Calculated properties

PBEsol predicts that CaO (biaxially strained by -3.6% in the (110) plane, cell otherwise fixed) has a mean electron mass of 0.52 electron masses. Experiment gives unstrained CaO (phase not stated) an electron mass of 0.5 m_e (700 K, Hall mobility). r²SCAN predicts that 15R-SiC (-1.6% strain applied along the [1-100] axis) has a mean electron mass of 0.35 electron masses. Experimentally, unstrained SiC (15R, R3m) has an electron mass of 1 m_e.